Compound  Space group  Method  Formation energy [eV per atom]
ordered Sb₂PTe₀.₅S₁.₅  Cm  rev-vdW-DF2  -0.18